First-principles data

1. Ta-W-Nb compound TaW₃Nb₂ (space group Cmm2): PET-MAD-S 1.6 (machine-learned potential) (remark: without LO-TO splitting) top optical phonon 188 cm-1